A random substitutional alloy of BN0.969As0.031 (F-43m) was studied in r2SCAN, where its mean nearest neighbour distances (B–N) equals 1.57 Å and its mean nearest neighbour distances (B–As) equals 1.83 Å.
Cu and Ga on each other's sites in CuGaTeSe (Cc) (charge: 0) was studied in r2SCAN+rVV10, where its energy to exchange two nearby atoms equals 0.88 eV.
Within r2SCAN with HSE06 band edges, a vacancy on the As sublattice in ordered TiRhSb0.5As0.5 (Pm) (1b site (0.62, 0.5, 0.37)) (remark: further charges may be stable) is found to have a unpaired electrons (charge +1) of 0.00, a unpaired electrons (charge 0) of 1, a unpaired electrons (charge -1) of 2 and a unpaired electrons (charge -2) of 3.
Within r2SCAN+rVV10, AgGaTe2 (P-4m2) is found to have a nearest neighbours (Ga–Te) of 2.65 Å and a nearest neighbours (Ag–Te) of 2.75 Å.
Within r2SCAN+rVV10, the (100) surface of BaSrMgAsP (Cmc21) (ending in BaSrMgAsP over BaSrMgAsP, from the bulk band edges) is found to have an electron affinity of 2.46 eV.
The (001) face of GaSbS3 (Pnma) (terminated by S over Sb) was studied in r2SCAN+rVV10, where its surface energy equals 0.18 J/m².
Within r2SCAN, the (10-10) face of LaPt5 (P6/mmm) (terminated by Pt over 2 Pt and, on the other side, terminated by LaPt over Pt) is found to have a mean surface energy of 1.71 J/m² and a mean tensile surface stress averaged over directions of 0.3 N/m.
The (120) surface of In4Te3 (Pnnm) (ending in half a plane of Te over In) was studied in r2SCAN+rVV10, where its work function equals 4.66 eV.
Te on Sb's site in DyPtSb (F-43m) (in the growth that favours it most) was studied in r2SCAN with HSE06 band edges, where its formation energy with Fermi level at valence band top (charge +1) equals 0.34 eV and its formation energy with Fermi level at valence band top (charge 0) equals 1.11 eV.
The (001) face of Ca2Al2SiO7 (P21) (terminated by O over CaSiO) was studied in r2SCAN, where its calculated gap at face equals 3.76 eV.
Ge-site Al in alpha-Ga4GeO8 was studied in r2SCAN with HSE06 band edges, where its emission width at 300 K (electron capture at charge 0) equals 0.69 eV.
Within r2SCAN, the (100) face of MgVRhIr (P4mm) (terminated by a half layer of RhIr over MgV) is found to have a tensile surface stress averaged over directions of 1.3 N/m.
Within HSE06, N on O's site in Zn4B6O13 (I-43m) (site 2a at 0 0 0) (remark: further charges may be stable) is found to have a transition level above valence band (0/-1) of 1.58 eV and a transition level below conduction band (0/-1) of 3.90 eV.
Within r2SCAN+rVV10 with HSE06 band edges, Sn-site Sb in SnGeS3 (P21/c) (remark: further charges may be stable) is found to have a zero phonon line (electron capture at charge -2) of 1.10 eV, a relaxation energy (electron capture at charge -2) of 0.65 eV, a mean phonon energy (electron capture at charge -2) of 23 meV, a lower bound on the Huang Rhys factor (electron capture at charge -2) of 27.8 and a classical barrier to nonradiative capture (electron capture at charge -2) of 0.08 eV.
Li on Ca's site in Ca4Ta2O9 (P21/c) (site 4e at 0.38 0.02 0.07) was studied in r2SCAN with HSE06 band edges (remark: further charges may be stable), where its emission width at 300 K (electron capture at charge 0) equals 0.77 eV.
Mg-site Al in Ca2MgAs2 (Cmc21) (growth conditions giving the lowest defect formation energy) was studied in r2SCAN+rVV10 with HSE06 band edges, where its formation energy with Fermi level in mid gap equals 0.13 eV.
A vacancy on the Cu sublattice in stannite CuZn2InS4 (I-42m) (growth conditions giving the lowest defect formation energy) was studied in r2SCAN with HSE06 band edges, where its formation energy with Fermi level in mid gap equals 0.19 eV.
The (11-20) surface of LaF3 (P63cm) (ending in half a plane of F over F, from the bulk band edges) was studied in r2SCAN, where its electron affinity equals 1.88 eV.
Within r2SCAN with HSE06 band edges, Cl on O's site in CaBi2O4 (C2/m) (site 4i at 0.37 0 0.04) (remark: further charges may be stable) is found to have a zero phonon line (hole capture at charge 0) of 2.62 eV, a relaxation energy (hole capture at charge 0) of 1.29 eV, a mean phonon energy (hole capture at charge 0) of 38 meV, a lower bound on the Huang Rhys factor (hole capture at charge 0) of 33.6, a classical barrier to nonradiative capture (hole capture at charge 0) of 0.35 eV and an emission peak if radiative (hole capture at charge 0) of 1.33 eV.
Within r2SCAN+rVV10, the (001) surface of SbTeSe3 (P21/m) (ending in Te over Se and, on the other side, ending in Se over Se and Sb) is found to have a mean tensile surface stress averaged over directions of 0.5 N/m.
A vacancy on the Co sublattice in CoGeTe (Pbca) (growth conditions giving the lowest defect formation energy) was studied in r2SCAN with HSE06 band edges, where its formation energy with Fermi level at valence band top (charge +1) equals 1.55 eV, its formation energy with Fermi level at valence band top (charge 0) equals 1.86 eV and its formation energy with Fermi level at valence band top (charge -1) equals 3.01 eV.
Hf-site Si adjacent to Hf-site Ba in monoclinic HfO2 was studied in r2SCAN (remark: the host may rearrange around Ba_Hf–Si_Hf(0); the host may rearrange around Ba_Hf(0)), where its binding energy (positive if they attract) (Ba_Hf(0) + Si_Hf(0) → Ba_Hf–Si_Hf(0)) equals 2.09 eV.
Within r2SCAN, the (11-20) face of UFe3B2 (P6/mmm) (terminated by 2 Fe over UFeB2) is found to have a work function of 4.23 eV.
Within r2SCAN with HSE06 band edges, Mo-site Co in MoTeO6 (R-3) (equilibrated with the crystal's decomposition phases) (remark: further charges may be stable) is found to have a formation energy with Fermi level in mid gap of 4.10 eV.